Experimentally, SrTiO3 (Pm-3m) has a bulk modulus of 176 GPa (tausonite, powder, isothermal, static compression). We ran rev-vdW-DF2 on cubic SrTiO3 in Pm-3m and found that its bulk modulus is 180 GPa.

We ran rev-vdW-DF2 on Na2B8O13 in P2_1/c, #14 and found that its calculated band gap is 5.45 eV.